orthorhombic HfCu2BaS4 (space group I222), +1.2% [100] uniaxial strain / PBEsol / atomic volume 22.8 Å3/atom